Bi at the Cu/TiN coincidence phase boundary with (111) planes facing each other and Ti-terminated TiN, substituting on the most compressed Cu site, one solute atom per 0.66 nm², matched at 4:3 surface cells, rotated by 30°, TiN strained by -2.4% and -2.4% by DFT (r2SCAN) (remark: not checked against measurements; an idealized interface, with no sites tried inside the TiN) => segregation energy relative to a substitutional site in bulk Cu (negative = favorable segregation) -0.04 eV
cobalt impurity at the CSL Σ3 (111)[1-10] symmetric tilt boundary in face-centred cubic copper, substituting for Cu on the boundary plane, one solute atom per 0.66 nm² by DFT (r2SCAN) (remark: this method missed its lab check) => segregation energy relative to a substitutional site in bulk Cu (negative = favorable segregation) 0.11 eV